Task: estimate the r2SCAN+rVV10 result for a short-circuited Ir(111)/Hf0.5Zr0.5O2(111)/Ir(111) capacitor with the film in the ferroelectric Pca2_1 phase (6 cation planes thick, ordered alloy, fcc Ir strained to fit the film, abrupt single-domain model, polarization counted from cubic fluorite, with 1/2 H added for each outermost cation at its top interface, polarized away from the top interface, at the interface that the polarization points away from) (remark: not checked against measurements).
Answer: surface density of contacts between the film's Hf and the electrode's Ir 15.5 per nm², shortest contact distance between film Hf and electrode Ir atoms 3.10 Å, avg. contact length, film Hf to electrode Ir 3.53 Å, surface density of contacts between the film's Zr and the electrode's Ir 8.8 per nm², shortest contact distance between film Zr and electrode Ir atoms 3.26 Å and avg. contact length, film Zr to electrode Ir 3.45 Å